Calculated properties

## La3RuIn (R3c), Pb substituting for In, 1 in 6
r2SCAN results
average DOS within approximately ±0.4 eV of the Fermi level: 0.702 states/eV per atom

## Hf2Zr2Co2In5 (P2/m), neutral In-on-Hf antisite (In_Hf), 33-atom cell
SCAN+rVV10 results
average DOS within approximately ±0.4 eV of the Fermi level: 0.481 states/eV per atom

## YCu11Zn (P-1), neutral B interstitial, 26-atom cell
PBEsol results
average DOS within approximately ±0.4 eV of the Fermi level: 0.410 states/eV per atom

## 1T-platinum(IV) selenide (P-3m1)
PBEsol results
average DOS within approximately ±0.4 eV of the Fermi level: 0.251 states/eV per atom